mBJ gives a neutral N vacancy in B2NP (space group R3m) (28-atom cell) a theoretical largest gap near E_F of 0.922 eV and a theoretical energy gap between occupied and unoccupied states of 0.000 eV.

LDA gives Ga2InN3 (space group I-4m2) (at a (001) biaxial strain of +2%, indices referred to the ordered structure's axes) a theoretical largest gap near E_F of 0.838 eV and a theoretical energy gap between occupied and unoccupied states of 0.838 eV.

B3LYP gives a neutral vacant germanium site in α-quartz germanium dioxide (simulation box of 27 atoms) (remark: doubtful) a theoretical largest gap near E_F of 2.816 eV. As measured, undoped GeO2 (hexagonal, quartz type, P3121) has a band gap of 6.6 eV.

LDA gives AlGa3In4N8 (space group Cm) a theoretical largest gap near E_F of 0.590 eV and a theoretical energy gap between occupied and unoccupied states of 0.590 eV.